Simulation summary

compound; space group; case; functional; calculated smallest direct gap [eV]
C₁₃H₁₀N₄O₅; C2, monoclinic; +3% equibiaxial strain in (010); r2SCAN+D3(BJ)-ATM; 2.192
La₃LuSc₂O₉; P3m1, trigonal; -; DFT-PBEsol; 2.641